DFT results

formula	symmetry	theory	net magnetization [μ_B/atom]
MoPt7	I4/mmm	r²SCAN	0.12